DFT results

gaseous WOBr3, 10 Pa in 100 Pa of N2 by unimolecular rate theory on r2SCAN-D4//PBE0-D3(BJ) (remark: the same calculation in ωB97M-V missed its lab check on main-group rates; a ground state's spin is unsure) → log10 of an upper bound on the summed rates of all one-step unimolecular decomposition channels in s⁻¹ at 100 °C -28.1, log10 of an upper bound on the summed rates of all one-step unimolecular decomposition channels in s⁻¹ at 200 °C -18.9, log10 of an upper bound on the summed rates of all one-step unimolecular decomposition channels in s⁻¹ at 300 °C -13.1, log10 of an upper bound on the summed rates of all one-step unimolecular decomposition channels in s⁻¹ at 400 °C -9.2, temperature for an upper-limit total one-step unimolecular decomposition rate of 0.01 s⁻¹ 745 °C
gaseous Ru(dmbd)(CO)3, 10 Pa in 100 Pa of N2, dmbd: 2,3-dimethylbutadiene by unimolecular rate theory on ωB97M(2)//PBE0-D3(BJ) (remark: the same calculation in ωB97M-V missed its lab check on main-group rates) → log10 of an upper bound on the summed rates of all one-step unimolecular decomposition channels in s⁻¹ at 100 °C -6.2, log10 of an upper bound on the summed rates of all one-step unimolecular decomposition channels in s⁻¹ at 200 °C -1.0, log10 of an upper bound on the summed rates of all one-step unimolecular decomposition channels in s⁻¹ at 300 °C 2.4, log10 of an upper bound on the summed rates of all one-step unimolecular decomposition channels in s⁻¹ at 400 °C 4.8, temperature for an upper-limit total one-step unimolecular decomposition rate of 0.01 s⁻¹ 175 °C
gaseous HF, 10 Pa diluted in 100 Pa N₂ by unimolecular rate theory on CCSD(T)//PBE0-D3(BJ) (remark: the same calculation in ωB97M-V missed its lab check on main-group rates) → log10 of an upper bound on the summed rates of all one-step unimolecular decomposition channels in s⁻¹ at 100 °C -71.6, log10 of an upper bound on the summed rates of all one-step unimolecular decomposition channels in s⁻¹ at 200 °C -55.0, log10 of an upper bound on the summed rates of all one-step unimolecular decomposition channels in s⁻¹ at 300 °C -44.2, log10 of an upper bound on the summed rates of all one-step unimolecular decomposition channels in s⁻¹ at 400 °C -36.7
gaseous Ti(CH3)2Cp2, 10 Pa in 100 Pa of N2 by unimolecular rate theory on r2SCAN-D4//PBE0-D3(BJ) (remark: the same calculation in ωB97M-V missed its lab check on main-group rates) → log10 of an upper bound on the summed rates of all one-step unimolecular decomposition channels in s⁻¹ at 100 °C -4.3, log10 of an upper bound on the summed rates of all one-step unimolecular decomposition channels in s⁻¹ at 200 °C 0.5, log10 of an upper bound on the summed rates of all one-step unimolecular decomposition channels in s⁻¹ at 300 °C 3.7, log10 of an upper bound on the summed rates of all one-step unimolecular decomposition channels in s⁻¹ at 400 °C 5.8, temperature for an upper-limit total one-step unimolecular decomposition rate of 0.01 s⁻¹ 145 °C
gaseous Al(CH3)Cl2, 10 Pa diluted in 100 Pa N₂ by unimolecular rate theory on r2SCAN-D4//PBE0-D3(BJ) (remark: the same calculation in ωB97M-V missed its lab check on main-group rates) → log10 of an upper bound on the summed rates of all one-step unimolecular decomposition channels in s⁻¹ at 100 °C -27.3, log10 of an upper bound on the summed rates of all one-step unimolecular decomposition channels in s⁻¹ at 200 °C -18.0, log10 of an upper bound on the summed rates of all one-step unimolecular decomposition channels in s⁻¹ at 300 °C -12.1, log10 of an upper bound on the summed rates of all one-step unimolecular decomposition channels in s⁻¹ at 400 °C -8.1, temperature for an upper-limit total one-step unimolecular decomposition rate of 0.01 s⁻¹ 665 °C
gaseous cyclo[C(CH2CH3)CH2CH2CH2CH], 10 Pa diluted in 100 Pa N₂ by unimolecular rate theory on CCSD(T)//PBE0-D3(BJ) (remark: the same calculation in ωB97M-V missed its lab check on main-group rates; faster routes may be missing) → log10 of an upper bound on the summed rates of all one-step unimolecular decomposition channels in s⁻¹ at 100 °C -22.2, log10 of an upper bound on the summed rates of all one-step unimolecular decomposition channels in s⁻¹ at 200 °C -14.7, log10 of an upper bound on the summed rates of all one-step unimolecular decomposition channels in s⁻¹ at 300 °C -9.4, log10 of an upper bound on the summed rates of all one-step unimolecular decomposition channels in s⁻¹ at 400 °C -5.3, temperature for an upper-limit total one-step unimolecular decomposition rate of 0.01 s⁻¹ 505 °C
gaseous IrH(PF3)4, 10 Pa in 100 Pa of N2 by unimolecular rate theory on PBE0-D3(BJ) (remark: the same calculation in ωB97M-V missed its lab check on main-group rates) → log10 of an upper bound on the summed rates of all one-step unimolecular decomposition channels in s⁻¹ at 100 °C -4.4, log10 of an upper bound on the summed rates of all one-step unimolecular decomposition channels in s⁻¹ at 200 °C 0.9, log10 of an upper bound on the summed rates of all one-step unimolecular decomposition channels in s⁻¹ at 300 °C 4.3, log10 of an upper bound on the summed rates of all one-step unimolecular decomposition channels in s⁻¹ at 400 °C 6.2, temperature for an upper-limit total one-step unimolecular decomposition rate of 0.01 s⁻¹ 140 °C
gaseous HI, 10 Pa in 100 Pa of N2 by unimolecular rate theory on r2SCAN-D4//PBE0-D3(BJ) (remark: the same calculation in ωB97M-V missed its lab check on main-group rates) → log10 of an upper bound on the summed rates of all one-step unimolecular decomposition channels in s⁻¹ at 100 °C -33.0, log10 of an upper bound on the summed rates of all one-step unimolecular decomposition channels in s⁻¹ at 200 °C -24.6, log10 of an upper bound on the summed rates of all one-step unimolecular decomposition channels in s⁻¹ at 300 °C -19.2, log10 of an upper bound on the summed rates of all one-step unimolecular decomposition channels in s⁻¹ at 400 °C -15.3
gaseous CH3CH(CH3)NCH2, 10 Pa diluted in 100 Pa N₂ by unimolecular rate theory on ωB97M(2)//PBE0-D3(BJ) (remark: the same calculation in ωB97M-V missed its lab check on main-group rates; faster routes may be missing) → log10 of an upper bound on the summed rates of all one-step unimolecular decomposition channels in s⁻¹ at 100 °C -23.9, log10 of an upper bound on the summed rates of all one-step unimolecular decomposition channels in s⁻¹ at 200 °C -14.7, log10 of an upper bound on the summed rates of all one-step unimolecular decomposition channels in s⁻¹ at 300 °C -8.7, log10 of an upper bound on the summed rates of all one-step unimolecular decomposition channels in s⁻¹ at 400 °C -4.4, temperature for an upper-limit total one-step unimolecular decomposition rate of 0.01 s⁻¹ 475 °C
gaseous CH3CH(CH3)NHCCH, 10 Pa diluted in 100 Pa N₂ by unimolecular rate theory on ωB97M-V//PBE0-D3(BJ) (remark: this method missed its lab check on main-group rates; faster routes may be missing) → log10 of an upper bound on the summed rates of all one-step unimolecular decomposition channels in s⁻¹ at 100 °C -19.8, log10 of an upper bound on the summed rates of all one-step unimolecular decomposition channels in s⁻¹ at 200 °C -11.4, log10 of an upper bound on the summed rates of all one-step unimolecular decomposition channels in s⁻¹ at 300 °C -6.0, log10 of an upper bound on the summed rates of all one-step unimolecular decomposition channels in s⁻¹ at 400 °C -2.1, temperature for an upper-limit total one-step unimolecular decomposition rate of 0.01 s⁻¹ 405 °C
gaseous Hdmpd, 10 Pa in 100 Pa of N2, Hdmpd: 2,4-dimethyl-1,3-pentadiene, dmpd: 2,4-dimethylpentadienyl by unimolecular rate theory on ωB97M-V//PBE0-D3(BJ) (remark: this method missed its lab check on main-group rates; faster routes may be missing) → log10 of an upper bound on the summed rates of all one-step unimolecular decomposition channels in s⁻¹ at 100 °C -31.4, log10 of an upper bound on the summed rates of all one-step unimolecular decomposition channels in s⁻¹ at 200 °C -20.7, log10 of an upper bound on the summed rates of all one-step unimolecular decomposition channels in s⁻¹ at 300 °C -13.7, log10 of an upper bound on the summed rates of all one-step unimolecular decomposition channels in s⁻¹ at 400 °C -8.7, temperature for an upper-limit total one-step unimolecular decomposition rate of 0.01 s⁻¹ 610 °C
gaseous RuI3, 10 Pa diluted in 100 Pa N₂ by unimolecular rate theory on CCSD(T)//PBE0-D3(BJ) (remark: the same calculation in ωB97M-V missed its lab check on main-group rates; the program warned about an electronic state; spin-orbit coupling is treated only roughly) → log10 of an upper bound on the summed rates of all one-step unimolecular decomposition channels in s⁻¹ at 100 °C -7.7, log10 of an upper bound on the summed rates of all one-step unimolecular decomposition channels in s⁻¹ at 200 °C -3.8, log10 of an upper bound on the summed rates of all one-step unimolecular decomposition channels in s⁻¹ at 300 °C -1.4, log10 of an upper bound on the summed rates of all one-step unimolecular decomposition channels in s⁻¹ at 400 °C 0.3, temperature for an upper-limit total one-step unimolecular decomposition rate of 0.01 s⁻¹ 270 °C